Computed values

indium vanadate-V, (010) face; DFT (r2SCAN); surface energy 0.67 J/m²
BaReO₃ (barium rhenium oxide) (C2/m), (001) face; DFT (r2SCAN); surface energy 0.47 J/m²